First-principles data

TiIrZn (P-3m1) by r²SCAN => net magnetization 0.00 μB/atom